Computed values

Within r2SCAN+U, rhombohedral Fe2Ni3GeO8 (R-3m) is found to have a largest atomic moment of 3.70 μB, a magnetisation of 0.33 T and a lead of parallel spins over the best other order of -133 meV per magnetic atom.

Within r2SCAN+rVV10, orthorhombic AuCuSe (Pnma) is found to have a density of 9.91 g/cm³, an energy above competing phases of 75 meV/atom, a cohesive energy of 3.60 eV/atom and a states at Fermi level of 0.03 per eV per atom.

Within GW (G₀W₀@r2SCAN), Rb2K2TiSiF12 (P-3m1) is found to have a theoretical band gap of 9.72 eV.

Within PBEsol+DMFT at 600 K, tetragonal FeMn2S3 (I-4m2) (double counting: following, bands: pbesol, kelvin: 600) is found to have a magnetic ions' share of the states at the poorer edge of the gap by DMFT, taken as 0 if there is no gap or a wide band sets it of 73 %.